Computed values

Within r2SCAN+rVV10, GaMe3 adsorbed on bare TiN(111), ending in Ti (molecularly adsorbed at 1.08 per nm²) (remark: the slab's magnetism is unchecked; the slab's magnetism is probably much exaggerated; at best metastable, as a reacted form is lower in r2SCAN+rVV10) is found to have a shortest Ga(adsorbate)-Ti(surface) bond length of 2.69 angstrom, a shortest C(adsorbate)-Ti(surface) bond length of 2.61 angstrom, a shortest H(adsorbate)-Ti(surface) bond length of 2.15 angstrom, a largest adsorption-induced change in Ga-C bond length of 0.058 angstrom and a largest adsorption-induced change in C-H bond length of 0.031 angstrom.